Simulation summary

## hexagonal Ta-Ga-Sn compound Ta₆GaSn (#187)
PET-OMat-S (machine-learned potential) results
lowest optical phonon at the zone centre (negative if imaginary): -58.32 cm⁻¹